First-principles data

monoclinic ZrO2 in P21/c, Cl on O's site next to Ga on Zr's site, charge +1, spin 1/2, on the O site with 3 Zr at a mean 2.09 Å, about C1 symmetry, nucleus: O with 2 Zr at 2.05 to 2.11 Å and 1 O at 2.26 Å, with the most spin / DD-PBE0 on HSE06 geometries (remark: this charge is never the stable one) / isotropic ¹⁷O hyperfine coupling a -48.2 MHz / axial ¹⁷O hyperfine coupling b (A∥ = a + 2b) -98.0 MHz / quadrupole coupling eQVzz/h of ¹⁷O -10.9 MHz / net spin on the atom (in its Voronoi cell) 0.626 electrons
tetragonal Hf1 O4 Si1 in #141, point defect Cu_Hf, charge 0, spin 3/2, about Cs symmetry, nucleus: O with 1 Si at 1.63 Å, 1 Cu at 1.98 Å and 1 Hf at 2.27 Å, 1.98 Å from the atom with the most spin / HSE06 (remark: a lower, rearranged state exists; the ground state is unsure) / isotropic ¹⁷O hyperfine coupling a -24.4 MHz / axial ¹⁷O hyperfine coupling b (A∥ = a + 2b) -6.88 MHz / quadrupole coupling eQVzz/h of ¹⁷O 4.89 MHz / field-gradient asymmetry η 0.82 / net spin on the atom (in its Voronoi cell) 0.120 electrons / net s spin on the atom (in its PAW sphere) 0.009 electrons
beta-Ga₂O₃, Zn_Ga–Zn_Ga pair, charge -1, spin 1/2, on the Ga site with 4 O at a mean 1.84 Å and the Ga site with 4 O at a mean 1.84 Å, about Cs symmetry, nucleus: O with 3 Ga at 1.85 to 1.99 Å, 2.55 Å from the atom with the most spin / DD-PBE0 on HSE06 geometries / isotropic ¹⁷O hyperfine coupling a -25.2 MHz / axial ¹⁷O hyperfine coupling b (A∥ = a + 2b) -16.1 MHz / quadrupole coupling eQVzz/h of ¹⁷O 4.31 MHz / net spin on the atom (in its Voronoi cell) 0.089 electrons
bixbyite In2O3 in Ia-3, N on O's site next to Zn on In's site, charge +2, spin 1, on the In site with 6 O at a mean 2.19 Å, about C1 symmetry, nucleus: O with 4 In at 2.15 to 2.24 Å, 2.98 Å from the atom with the most spin / PBEsol on HSE06 geometries / isotropic ¹⁷O hyperfine coupling a -4.31 MHz / axial ¹⁷O hyperfine coupling b (A∥ = a + 2b) -1.92 MHz / quadrupole coupling eQVzz/h of ¹⁷O -1.16 MHz / net spin on the atom (in its Voronoi cell) 0.031 electrons
alpha-quartz SiO2 in P3221, S on O's site next to a vacancy of Si, charge -1, spin 1/2, about C1 symmetry, nucleus: O with 1 S at 1.63 Å and 1 Si at 1.65 Å, 1.63 Å from the atom with the most spin / PBEsol on HSE06 geometries (remark: this charge is never the stable one) / isotropic ¹⁷O hyperfine coupling a -2.00 MHz / axial ¹⁷O hyperfine coupling b (A∥ = a + 2b) -13.7 MHz / quadrupole coupling eQVzz/h of ¹⁷O -9.40 MHz / net spin on the atom (in its Voronoi cell) 0.079 electrons
HfO2 in Pca21, C on O's site next to Mg on Hf's site, charge +1, spin 1/2, on the O site with 3 Hf at a mean 2.10 Å, about C1 symmetry, nucleus: O with 1 C at 1.41 Å, 2 Hf at 2.16 to 2.32 Å and 1 Mg at 2.34 Å, 1.41 Å from the atom with the most spin / DD-PBE0 on HSE06 geometries (remark: the electron may be partly the host's own) / isotropic ¹⁷O hyperfine coupling a -11.9 MHz / axial ¹⁷O hyperfine coupling b (A∥ = a + 2b) -14.0 MHz / quadrupole coupling eQVzz/h of ¹⁷O -7.73 MHz / net spin on the atom (in its Voronoi cell) 0.081 electrons
alpha-Al2O3 in R-3c, C on O's site next to Ga on Al's site, charge -1, spin 1/2, about C1 symmetry, nucleus: O with 4 Al at 1.86 to 1.94 Å, 2.87 Å from the atom with the most spin / DD-PBE0 on HSE06 geometries / isotropic ¹⁷O hyperfine coupling a -9.28 MHz / axial ¹⁷O hyperfine coupling b (A∥ = a + 2b) -2.46 MHz / quadrupole coupling eQVzz/h of ¹⁷O 2.24 MHz / net spin on the atom (in its Voronoi cell) 0.015 electrons
anatase (TiO₂), point defect Co_Ti, charge +1, spin 1, about Cs symmetry, nucleus: O with 1 Co at 1.90 Å and 2 Ti at 1.92 to 1.98 Å, 1.9 Å from the atom with the most spin, mean of 2 alike / r2SCAN on HSE06 geometries (remark: a lower, rearranged state exists; in a test radical the isotropic part was over 25% off the all-electron value) / isotropic ¹⁷O hyperfine coupling a -0.28 MHz / axial ¹⁷O hyperfine coupling b (A∥ = a + 2b) 1.62 MHz
zircon-type ZrSiO₄, La_Zr–La_Zr pair, charge -1, spin 1/2, about Cs symmetry, nucleus: O with 1 Si at 1.60 Å and 2 La at 2.32 to 2.38 Å, 2.9 Å from the atom with the most spin / r2SCAN on HSE06 geometries (remark: in a test radical the isotropic part was over 25% off the all-electron value) / isotropic ¹⁷O hyperfine coupling a -17.8 MHz / axial ¹⁷O hyperfine coupling b (A∥ = a + 2b) -22.0 MHz
HfZrO4 in Pc, Al on Zr's site next to Si on Hf's site, polar orthorhombic phase, Hf and Zr in alternate (001) planes, charge 0, spin 1/2, about C1 symmetry, nucleus: O with 2 Hf at 2.00 to 2.21 Å and 1 Zr at 2.14 Å, 2.87 Å from the atom with the most spin / r2SCAN on HSE06 geometries (remark: a lower, rearranged state exists; in a test radical the isotropic part was over 25% off the all-electron value) / isotropic ¹⁷O hyperfine coupling a -6.22 MHz / axial ¹⁷O hyperfine coupling b (A∥ = a + 2b) -5.03 MHz
wurtzite ZnO in P63mc, S on O's site next to a vacancy of Zn, charge -1, spin 1/2, about Cs symmetry, nucleus: O with 4 Zn at 1.96 to 1.98 Å, 3.48 Å from the atom with the most spin, mean of 2 alike / PBEsol on HSE06 geometries (remark: this charge is never the stable one) / isotropic ¹⁷O hyperfine coupling a -1.29 MHz / axial ¹⁷O hyperfine coupling b (A∥ = a + 2b) -2.70 MHz / quadrupole coupling eQVzz/h of ¹⁷O -0.54 MHz / net spin on the atom (in its Voronoi cell) 0.016 electrons
rutile GeO₂ in #136, V_O–Al_Ge pair, charge 0, spin 1/2, about C2v symmetry, nucleus: O with 3 Ge at 1.88 to 1.91 Å, 3.28 Å from the atom with the most spin, mean of 4 alike / DD-PBE0 on HSE06 geometries (remark: this charge is never the stable one) / isotropic ¹⁷O hyperfine coupling a -5.99 MHz / axial ¹⁷O hyperfine coupling b (A∥ = a + 2b) -1.23 MHz / quadrupole coupling eQVzz/h of ¹⁷O 7.91 MHz / net spin on the atom (in its Voronoi cell) 0.007 electrons
cubic Y₂O₃ in #206, V_O–Ge_Y pair, charge 0, spin 1/2, on the Y site with 6 O at a mean 2.28 Å, about C1 symmetry, nucleus: O with 1 Ge at 1.92 Å and 3 Y at 2.31 to 2.44 Å, 1.92 Å from the atom with the most spin / r2SCAN on HSE06 geometries (remark: this charge is never the stable one; in a test radical the isotropic part was over 25% off the all-electron value) / isotropic ¹⁷O hyperfine coupling a -18.9 MHz / axial ¹⁷O hyperfine coupling b (A∥ = a + 2b) -7.85 MHz
InGaZnO4 in P2/m, Rh on Ga's site, Ga and Zn ordered in rows, charge 0, spin 1, about Cs symmetry, nucleus: O with 1 Ga at 1.87 Å, 2 Zn at 1.97 to 2.25 Å and 1 Rh at 2.05 Å, 2.05 Å from the atom with the most spin, mean of 2 alike / PBEsol on HSE06 geometries / isotropic ¹⁷O hyperfine coupling a -24.3 MHz / axial ¹⁷O hyperfine coupling b (A∥ = a + 2b) -6.51 MHz / quadrupole coupling eQVzz/h of ¹⁷O 5.27 MHz / net spin on the atom (in its Voronoi cell) 0.161 electrons